Simulation summary

formula & symmetry & theory & result \\
\hline
SnGe5S2Te4 & Cm & HISS+SOC & theoretical E_gap 0.70 eV \\
lanthanum monogermanide & P2₁/m, no. 11 & DFT-r2SCAN & DOS near E_F (about ±0.4 eV) 0.743 states/eV per atom; highest Γ-point phonon frequency of the simulation cell 170.1 cm-1 \\